{"compound": "tetragonal Ba₂TaSnO₆", "space_group": "P4/mmm", "system": "pressure: 12 GPa", "method": "r²SCAN-L", "calculated Eg [eV]": 0.00}